Formula & Symmetry & System & Functional & Remark & Result \\
\hline
Ta11Ru & C2/m & neutral Ta vacancy (site 4 of 5), 24-atom cell & hybrid DFT (HSE06) & - & average DOS within approximately ±0.4 eV of the Fermi level 0.874 states/eV per atom \\
BaPt2Ga2 & I4/mmm & La substituting for Ba, 1 in 5 & HISS & - & average DOS within approximately ±0.4 eV of the Fermi level 0.464 states/eV per atom \\
theta-Al2Cu & - & substitutional Na impurity at the Al site (Na_Al), 6.25% Na & DFT (PBEsol) & - & average DOS within approximately ±0.4 eV of the Fermi level 0.353 states/eV per atom \\
RbKPtTe2 & No. 44 & (100) face, 8.0 Å film & hybrid DFT (HSE06) & doubtful: it includes the strain energy of another functional's geometry & surface energy γ 0.70 J m⁻² \\
Ge3Si13 & No. 1 & neutral Si vacancy (V_Si) (site 2 of 7), 32-atom cell, Si-rich & DFT (r2SCAN) & - & defect formation enthalpy ΔHf 3.66 eV \\
Ag4Cu & No. 129 & (101) face, 11.3 Å film & DFT (PBEsol) & - & electron work function 4.38 eV \\
Heusler VRu2Ga & - & substitutional Fe impurity at the Ru site (Fe_Ru), 1 in 16 & r2SCAN+rVV10 & - & energy of substitution 1.03 eV \\
ScPtPd2 & No. 123 & - & BEEF-vdW & - & average DOS within approximately ±0.4 eV of the Fermi level 0.675 states/eV per atom \\
Zr6FeAl2 & No. 189 & neutral Fe-on-Zr antisite (Fe_Zr) (13-fold site), 27-atom cell & TASK & - & average DOS within approximately ±0.4 eV of the Fermi level 0.846 states/eV per atom; spin polarisation near the Fermi level -5.55 %; cell spin magnetic moment 1.589 Bohr magnetons; largest local magnetic moment (spin contribution) 3.298 Bohr magnetons \\
Hf4Pt2NiPdGe4 & No. 8 & - & hybrid DFT (HSE06) & - & volume 18.3 A^3/atom \\
LaPb & I41/amd & - & PET-OMat-S (machine-learned potential) & - & heat of formation -0.59 eV atom⁻¹ \\
MgLa7 & Fm-3m & neutral Mg-on-La antisite (next to 12 La), 32-atom cell, Mg-rich & DFT (PBEsol) & - & defect formation enthalpy ΔHf 0.14 eV \\
NaAuSe2 & No. 14 & (100) face, 13.6 Å film & hybrid DFT (HSE06) & - & E_vac − E_VBM 5.84 eV \\
Ta4Pt & No. 2 & - & DFT (PBEsol) & - & elastic Debye temperature θD 279.1 K \\
Ni5Ge & No. 65 & (100) face, 5.3 Å film & hybrid DFT (HSE06) & doubtful & electron work function 4.46 eV \\
MoPd12 & No. 204 & neutral Mo-on-Pd antisite (Mo_Pd), 26-atom cell, Pd-rich & vdW-DF-C09 & doubtful: it includes the strain energy of another functional's geometry & defect formation enthalpy ΔHf -0.52 eV \\
HfNbWC3 & No. 156 & (11-20) face, 6.3 Å film & hybrid DFT (HSE06) & - & average DOS within approximately ±0.2 eV of the Fermi level 0.376 states/eV per atom \\
MgAuAg3 & No. 63 & - & hybrid DFT (HSE06) & - & theoretical electronic band gap 0.00 eV \\
PtNi8 & No. 139 & (110) face, 10.6 Å film & MEAM (force field) & - & surface energy γ 1.79 J m⁻² \\
VWTaC3 & No. 156 & substitutional Cr impurity at the vanadium site (Cr_V), 1 in 4 & hybrid DFT (HSE06) & - & spin polarisation near the Fermi level 15.32 %; largest local magnetic moment (spin contribution) 2.545 Bohr magnetons \\
IrO2 & Pa-3 & Ge substituting for O, 1 in 32 & EV93 & - & average DOS within approximately ±0.4 eV of the Fermi level 0.614 states/eV per atom \\
In2Ga6Se7S & No. 156 & neutral Se vacancy (V_Se) (site 3 of 7), 48-atom cell & HSE06+D3(BJ) & - & theoretical max. energy gap near EF 0.986 eV; theoretical energy gap between occupied and unoccupied states 0.986 eV \\
Ni3In & No. 221 & substitutional Ru impurity at the In site (Ru_In), 25% Ru & DFT (PBEsol) & - & length of lattice vector a 3.648 Å; average of the 12 shortest interatomic distances from the doping site 2.514 Å; per-atom volume change ΔV/V0 -2.824 % \\
LiTaRuSi & No. 216 & (110) face, 10.6 Å film & DFT (r2SCAN) & - & electron work function 3.58 eV \\